Simulation summary

HSE gives cubic AmP(1 1 0) surface (Fm-3m, #225) (11.9 Å thick film) a workfunction of 3.29 eV.
SCAN+rVV10 gives tetragonal MgHf2Zr(1 1 0) surface (P4mm, #99) (6.6 Å thick film) a workfunction of 3.78 eV.
optB88-vdW gives tetragonal Ti5NiGa4(1 1 0) surface (P4/mmm, #123) (7.8 Å thick film) a workfunction of 3.85 eV.
GGA-PBEsol predicts that orthorhombic TaNbAu2(0 1 0) surface (Cmm2, #35) (6.3 Å thick film) has a workfunction of 4.56 eV.
r²SCAN gives monoclinic Au3O4(0 0 1) surface (P21/c, #14) (8.1 Å thick film) a workfunction of 6.92 eV.
DFT-LDA predicts that tetragonal Nb2Si(1 0 1) surface (I4/mcm, #140) (9.8 Å thick film) has a workfunction of 4.16 eV.
MS-B86bl predicts that L10 VRh(1 0 1) surface (6.5 Å thick film) has a workfunction of 4.63 eV.
r²SCAN gives hexagonal Y3NiGa3Si2(10-10) surface (P-62m, #189) (5.9 Å thick film) a workfunction of 3.37 eV.